Calculated properties

Formula, Space group, Functional, Remark, Theoretical offset of the absorption onset above the band gap [eV], Absorption threshold for vertical transitions at α = 10 μm⁻¹ [eV], Direct contribution to the absorption coefficient at 589 nm [per μm], Photovoltaic efficiency limit of a 0.5 μm film from direct optical transitions [%]
Ag3 Cs1 Pr2 Te5, Cmcm, r2SCAN+rVV10 shifted to the HSE06 gap, 4f levels left out, 0.49, 2.38, 3.4, 16.7
Mo3 Se4 Te2, P-6m2, r2SCAN+rVV10 shifted to the HSE06 gap, -, 0.62, 1.63, 25, 16.9
Lu2 O2 Po1, I4/mmm, r2SCAN shifted to the HSE06 gap, -, 1.38, 2.38, 0.00, 4.7
C6H6Br2Cl2CuN4, C2/c, r2SCAN+rVV10 shifted to the HSE06 gap, -, 0.04, 2.71, 0.00, 8.3